DFT results

1. gas-phase negative ion formation via e⁻ + SnCl(NH2) → Sn(NH2)⁻ + Cl: r2SCAN-D4//ωB97X-D3(BJ) (remark: not checked against measurements) thermochemical threshold energy at 0 K 3.45 eV
2. monoclinic hafnium dioxide, silicon-vacancy pair (SiHf–VHf), charge -3, spin 1/2, about C1 symmetry, nucleus: Hf with 7 O at 2.04 to 2.27 Å, 4.28 Å from the atom with the most spin: PBEsol on HSE06 geometries net spin on the atom (in its Voronoi cell) 0.001 electrons
3. reaction SiF3I(a) → SiF2I(a) + F(a) on PtSi(011), Si termination, b < a < c axis convention: rev-vdW-DF2 (remark: further bonds break past the saddle) Si-F distance in the transition state (breaking bond) 1.79 Å, magnitude of the transition state's imaginary frequency (rigid slab) 115 cm-1, net Bader charge on the adsorbate in the transition state -0.46 e, zero-point correction to the forward barrier -0.06 eV
4. a-SiO2 with 4.1 OH/nm², reaction O-SiH(NMe2)2* + H2O → O-SiH(NMe2)(OH)* + HNMe2 (co-reactant's ligand exchange; following O-H* + SiH(NMe2)3 → O-SiH(NMe2)2* + HNMe2; the grafted Si is bonded to one O of the surface), 1.45 nm² surface cell: transition-state theory on rev-vdW-DF2//r2SCAN+rVV10 (remark: r2SCAN+rVV10 missed its lab check on barriers; a higher saddle may lie on the way; one patch of a glass that a learned potential made) log10 of the rate of crossing the barrier in s⁻¹ (from the gas at 1 Torr, per free site, 100 °C) 3.1, log10 of the rate of crossing the barrier in s⁻¹ (from the gas at 1 Torr, per free site, 200 °C) 3.1, log10 of the rate of crossing the barrier in s⁻¹ (from the gas at 1 Torr, per free site, 300 °C) 3.1, log10 of the rate of crossing the barrier in s⁻¹ (from the gas at 1 Torr, per free site, 400 °C) 3.1, log10 of the rate constant of crossing the barrier in s⁻¹ (from the adsorbed state, 100 °C) 7.8, log10 of the rate constant of crossing the barrier in s⁻¹ (from the adsorbed state, 200 °C) 9.0
5. ZrNiAl (P-62m, no. 189), after r2SCAN structural relaxation: PBEsol + Boltzmann transport with a constant mean free path (remark: the same calculation in r2SCAN missed its lab check; so anisotropic that a polycrystal's value can lie far from the mean) apparent carrier density from the size of the mean Hall coefficient at 295 K 0.367 ×10²² cm⁻³
6. amorphous indium-zinc oxide (1:3 In:Zn), Zn atom (bonded to 3 O and 1 H; to 4 O without the defect; 1.79 Å from the defect) at an O vacancy holding one H (charge +1; as H on metal; the missing O was bonded to 1 In and 3 Zn; nearest metals Zn at 1.9 Å, Zn at 2.0 Å, In at 2.3 Å, Zn at 2.4 Å and Zn at 3.1 Å): r2SCAN meta-GGA (remark: such values missed their lab check; a learned potential made the glass) quadrupole coupling C_Q of ⁶⁷Zn 22.7 MHz, field-gradient asymmetry η 0.54
7. AbC BcA-stacked parallel SnS2 bilayer, stacking listed bottom to top, anions in uppercase: rev-vdW-DF2 (remark: not checked against measurements; sensitive to the choice of valence shells) energy relative to AbC AbC stacking 16.07 meV per unit cell, interlayer spacing between the facing atomic planes 3.038 Å
8. single Rh adatom at an Si-substituted A-type step of Rh(111), with every second edge atom replaced by Si: transition-state theory on r2SCAN+rVV10 with PBEsol's prefactor (remark: this method missed its lab check on barriers; the adatom is metastable, as it's lower once it enters or rearranges the surface; the slab's magnetism may be an artefact; the added element's arrangement is assumed) rate per path of hopping along the step's foot (25 °C) 0.010 s⁻¹, rate per path of hopping along the step's foot (100 °C) 8.8 s⁻¹, rate per path of hopping along the step's foot (250 °C) 20000 s⁻¹, rate per path of hopping along the step's foot (400 °C) 1.4e+06 s⁻¹
9. a Si dangling bond (backed by two Si and one O) with added F near the interface of HfO2 on Si(001), 0.5 Å into the Si from interface 1, the upper (001) face of Si against HfO2: r2SCAN meta-GGA (remark: one site in one model; shallow levels aren't counted; a lower structure may be missing) stable charge across the gap of Si 0.00 e
10. wurtzite AlN (P63mc), interstitial C, charge 0, Cs symmetry, local vibrational mode: the only one, mainly a stretch of N-C: r2SCAN meta-GGA (remark: the ground state's spin is unsure) share of the mode's kinetic energy (on an N 1.31 Å from the defect's C) 0.51, share of the mode's kinetic energy (on the defect's C) 0.49, angle of the motion from the c axis (for the defect's C) 38 degrees
11. cubic diamond (carbon), substitutional fluorine impurity (FC), charge +2, spin 1/2, about C3v symmetry, nucleus: C with 4 C at 1.53 to 1.55 Å, 2.53 Å from the atom with the most spin, mean of 3 alike, the lower in isotropic coupling's size of 2 such: PBEsol on HSE06 geometries isotropic ¹³C hyperfine coupling a 7.95 MHz, axial ¹³C hyperfine coupling b (A∥ = a + 2b) 0.58 MHz, net spin on the atom (in its Voronoi cell) 0.004 electrons
12. isolated Ar⁰–Kr⁰ atom pair, lowest state identified, negative values mean the krypton end is negative: scalar-relativistic r2SCAN dipole moment (0.2 Å apart) 0.44 D, dipole moment (0.25 Å apart) -1.53 D, dipole moment (0.3 Å apart) -2.42 D, dipole moment (0.35 Å apart) -2.59 D, dipole moment (0.4 Å apart) -2.73 D, dipole moment (0.45 Å apart) -0.72 D
13. ferroelectric LiTaO3 (R3c), Ru on Li's site: DD-RSH-CAM (remark: less sure for a partly filled d or f shell; an unsure finite-size correction; the carriers may be the host's own; a charge may not be stable) transition level above valence band (+5/+4) 0.84 eV, transition level below conduction band (+5/+4) 5.78 eV
14. solid In(C9H19N2)2Cl (C9H19N2 has SMILES CCC(=NC(C)C)[N-]C(C)C), molecular crystal, space group C2/c, 2 formula units per primitive cell, hypothetical packing copied from the Al analogue: PBE0-D4//rev-vdW-DF2 (remark: the same calculation in rev-vdW-DF2 missed its lab check on differences between like compounds) static sublimation energy (no vibrations) 111.6 kJ/mol, sublimation enthalpy at 298 K (estimated as the static energy minus 2RT) 106.7 kJ/mol, D4 dispersion part of the static sublimation energy 125.2 kJ/mol
15. the gas-phase reaction Ru(CO)4(NMe3) → Ru(CO)3(NMe3) + CO: a collision-limit estimate on CCSD(T)//PBE0-D3(BJ) (remark: not checked against measurements) log10 of an upper bound on the high-pressure rate constant in s⁻¹ (200 °C) 7.2, log10 of an upper bound on the high-pressure rate constant in s⁻¹ (300 °C) 9.2, log10 of an upper bound on the high-pressure rate constant in s⁻¹ (400 °C) 10.6
16. dissociation of adsorbed Al(CH3CH(CH2)CH3) into adsorbed Al and adsorbed CH3CH(CH2)CH3 on Al/Sc-terminated Al3Sc(111): RPBE//rev-vdW-DF2 (remark: this method puts whole depositions too far uphill) reaction energy (each species adsorbed separately) 0.59 eV